Calculated properties

compound & space group & case & theory & remark & γ$_{surf}$ [J m-2] & lab value \\
\hline
GaPtBa (001) & No. 198 & 13.6 Å film & PET-OMat-S (machine-learned potential) & - & 0.62 & - \\
Au$_6$NiPd (100) & No. 139 & 10.1 Å film & GGA-PBEsol & - & 1.42 & - \\
BaInTeO6 & P312 & (11-20) surface, 5.5 Å film & MACE-MPA-0 (machine-learned potential) & - & 0.59 & - \\
AuZr$_4$As (101) & No. 124 & 6.3 Å film & HSE & doubtful: it includes the strain energy of another functional's geometry & 1.68 & - \\
Ga$_2$Au$_2$CaSr (11$\bar{2}$0) & No. 164 & 9.1 Å film & HSE & doubtful: it includes the strain energy of another functional's geometry & 0.89 & - \\
Ru4Rh & P-3m1 & (10-10) surface, 9.3 Å film & GGA-PBEsol & - & 3.26 & - \\
HgGeSe (010) & No. 11 & 9.9 Å film & LDA & doubtful: it includes the strain energy of another functional's geometry & 0.46 & - \\
Al5P2Sb3 & R3m & (11-20) surface, 6.2 Å film & rMS-RPBEl & doubtful: it includes the strain energy of another functional's geometry & 0.57 & - \\
AuCuZn2 & Pmmn & (100) surface, 8.8 Å film & r²SCAN & - & 1.01 & - \\
ZnNiLa$_2$O$_6$ (11$\bar{2}$0) & No. 148 & 5.5 Å film & r²SCAN & - & 1.23 & - \\
GaPd$_8$Ge$_2$ (001) & No. 71 & 5.8 Å film & r²SCAN & - & 1.40 & - \\
Al$_2$TaTi$_3$C$_2$ (11$\bar{2}$0) & No. 156 & 6.1 Å film & HSE & doubtful: it includes the strain energy of another functional's geometry & 2.77 & - \\
PdScP (001) & No. 62 & 3.7 Å film & LDA & doubtful: it includes the strain energy of another functional's geometry & 2.01 & - \\
RhNbTaTi (110) & No. 99 & 6.7 Å film & PET-OMat-S (machine-learned potential) & - & 2.06 & - \\
ordered Mg$_{0.5}$Zn$_{0.5}$Te (010) & No. 33 & 4.4 Å film & GGA-PBEsol & - & 0.28 & - \\
Ni$_4$HfP$_2$ (001) & No. 136 & 3.5 Å film & HSE & doubtful: it includes the strain energy of another functional's geometry & 2.00 & - \\
Pt$_2$IrY$_3$Mg$_3$ (10$\bar{1}$0) & No. 189 & 18.9 Å film & LDA & doubtful: it includes the strain energy of another functional's geometry & 1.53 & - \\
Mg5Sc3 & I4/mmm & (100) surface, 12.6 Å film & GGA-PBEsol & - & 1.08 & - \\
Pd$_3$Cs$_2$S$_4$ (110) & No. 69 & 5.4 Å film & HISS & doubtful: it includes the strain energy of another functional's geometry & 0.68 & - \\
Nb$_3$Ti$_2$N$_5$ (010) & No. 12 & 4.3 Å film & GGA-PBEsol & - & 1.42 & - \\
MgAl2GeN4 & I-42m & (100) surface, 11.3 Å film & LDA & doubtful: it includes the strain energy of another functional's geometry & 3.81 & - \\
stishovite (SiO2) & P42/mnm & (101) surface, 9.0 Å film & HSEsol & doubtful: it includes the strain energy of another functional's geometry & 2.36 & SiO2 (amorphous): mean surface energy 0.259 J/m² (296 K, surface enthalpy, dried precipitated silica gel, heat of solution calorimetry) \\
NiSn4 & P4/nbm & (100) surface, 12.5 Å film & N12 & doubtful: it includes the strain energy of another functional's geometry & 0.77 & - \\
ZrCr2Al4 & I4/mmm & (101) surface, 11.8 Å film & LDA & doubtful: it includes the strain energy of another functional's geometry & 1.86 & - \\
V3Ru2Ga2 & R-3m & (10-11) surface, 7.2 Å film & GGA-PBEsol & - & 2.92 & - \\
Al$_2$Ga$_2$Ca (100) & No. 129 & 6.4 Å film & rVV10 & doubtful: it includes the strain energy of another functional's geometry & 0.81 & - \\
Ta2Cr & I4/mmm & (001) surface, 19.3 Å film & HISS & doubtful: it includes the strain energy of another functional's geometry & 2.50 & - \\
MgZn3Se3Te & P3m1 & (11-20) surface, 10.3 Å film & PET-OMAD-S (machine-learned potential) & - & 0.31 & - \\
tin ditelluride (0001) & No. 164 & 17.1 Å film & MS-PBEl & doubtful: it includes the strain energy of another functional's geometry & 0.03 & - \\
Zr$_2$Hf (11$\bar{2}$0) & No. 191 & 9.9 Å film & GGA-PBEsol & - & 1.93 & - \\
Sn$_3$As$_2$S$_6$ (10$\bar{1}$1) & No. 147 & 13.2 Å film & GGA-PBEsol & - & 0.07 & - \\
Ca3Ir4Sn4 & I-43m & (100) surface, 8.0 Å film & SevenNet-l3i5 (machine-learned potential) & - & 0.92 & - \\